Calculated properties

formula; space group; system; functional; remark; result
Ca2ZnN2; I4/mmm; free carriers (electrons); HSE06+SOC; -; "thermopower at 300 K for a doping level of 1e+18 cm⁻³ -661 uV/K; thermopower at 300 K for a doping level of 1e+19 cm⁻³ -463 uV/K; thermopower at 300 K for a doping level of 1e+20 cm⁻³ -265 uV/K; thermopower at 300 K for a doping level of 1e+21 cm⁻³ -78 uV/K"
ThCl4; I41/a; electrons; r2SCAN+SOC; The electrons are so heavy that they may hop rather than move in bands, which the calculation assumes; "thermopower at 300 K for a doping level of 1e+18 cm⁻³ -825 uV/K; thermopower at 300 K for a doping level of 1e+19 cm⁻³ -627 uV/K; thermopower at 300 K for a doping level of 1e+20 cm⁻³ -428 uV/K; thermopower at 300 K for a doping level of 1e+21 cm⁻³ -229 uV/K"
CoSi3P3; P2_1; free carriers (electrons); HSE06+SOC; -; "thermopower at 300 K for a doping level of 1e+18 cm⁻³ -594 uV/K; thermopower at 300 K for a doping level of 1e+19 cm⁻³ -397 uV/K; thermopower at 300 K for a doping level of 1e+20 cm⁻³ -213 uV/K; thermopower at 300 K for a doping level of 1e+21 cm⁻³ -73 uV/K"
KBe2(BO3)F2; R-3c; p-type transport; r2SCAN+SOC; -; "thermopower at 300 K for a doping level of 1e+18 cm⁻³ 718 uV/K; thermopower at 300 K for a doping level of 1e+19 cm⁻³ 520 uV/K; thermopower at 300 K for a doping level of 1e+20 cm⁻³ 323 uV/K; thermopower at 300 K for a doping level of 1e+21 cm⁻³ 136 uV/K"
Ag2GaBS4; I-4; free carriers (electrons); r2SCAN+SOC; -; "thermopower at 300 K for a doping level of 1e+18 cm⁻³ -301 uV/K; thermopower at 300 K for a doping level of 1e+19 cm⁻³ -126 uV/K; thermopower at 300 K for a doping level of 1e+20 cm⁻³ -34 uV/K"
Ca3GeN3; R-3; free carriers (electrons); r2SCAN+SOC; The undoped crystal's own electrons and holes change the coefficient by 10 μV/K or more up to 10¹⁹ per cm³ at 900 K, and the second set's often at heavier doping and lower temperature too. Those values hang on the gap, and on giving electrons and holes the same relaxation time. r2SCAN usually makes a gap too narrow. HSE06 gives these bands a gap of 1.26 eV; "thermopower at 300 K for a doping level of 1e+18 cm⁻³ -481 uV/K; thermopower at 300 K for a doping level of 1e+19 cm⁻³ -285 uV/K; thermopower at 300 K for a doping level of 1e+20 cm⁻³ -112 uV/K; thermopower at 300 K for a doping level of 1e+21 cm⁻³ -24 uV/K"
CsSn2Br5; I4/mcm; p-type transport; r2SCAN+SOC; -; "thermopower at 300 K for a doping level of 1e+18 cm⁻³ 710 uV/K; thermopower at 300 K for a doping level of 1e+19 cm⁻³ 512 uV/K; thermopower at 300 K for a doping level of 1e+20 cm⁻³ 315 uV/K; thermopower at 300 K for a doping level of 1e+21 cm⁻³ 131 uV/K"
8H-SiC; P6_3mc; p-type transport; r2SCAN+SOC; -; "thermopower at 300 K for a doping level of 1e+18 cm⁻³ 608 uV/K; thermopower at 300 K for a doping level of 1e+19 cm⁻³ 410 uV/K; thermopower at 300 K for a doping level of 1e+20 cm⁻³ 216 uV/K; thermopower at 300 K for a doping level of 1e+21 cm⁻³ 71 uV/K"